Compound, Case, Functional, Remark, Reaction energy of ligand uptake [eV]
bare (0001) face of alpha-phase Al2O3, "reaction Al(OCH3)* + CH3OH(g) → Al(OCH3)2* + H* (on O) at a top Al atom (originally bonded to 3 O), 1.37 nm² surface cell", r2SCAN+rVV10, not checked against measurements, -2.53
amorphous AlF3, "reaction Al* + F* + Zn(C2H5)2(g) → Al(C2H5)* + ZnF(C2H5)(g) at a top Al atom (originally bonded to 5 F), 1.39 nm² cell", RPBE//r2SCAN+rVV10, not checked against measurements; one site of one small amorphous model, 0.67
amorphous HfO2 with an unpassivated surface, "reaction Hf(CF3COO)2* + CF3COOH(g) → Hf(CF3COO)3* + H* (on O) at a top Hf atom (originally bonded to 5 O), 1.19 nm² surface cell", HSE06-D3(BJ)//r2SCAN+rVV10, not checked against measurements; a state may be metastable; one patch of a glass that a learned potential made, -1.01